{"formula": "bare (0001) face of ruthenium", "case": "reaction Hf(MeCp)2Me(OMe) → C14H19HfO* + H* (by C-H scission; Hf(MeCp)2Me(OMe) = methoxo(methyl)bis(methylcyclopentadienyl)hafnium) at a full inhibitor layer of aniline (bound by aniline → C6H6N* + ½ H2; 1.9 per nm²), simulation cell cross-section 1.57 nm²", "xc": "r2SCAN+rVV10", "q_Bader of the reacting Ru atom at the transition state [e]": 0.07, "q_Bader of the reacting C atom at the transition state [e]": -0.26, "q_Bader of the reacting H atom at the transition state [e]": 0.01}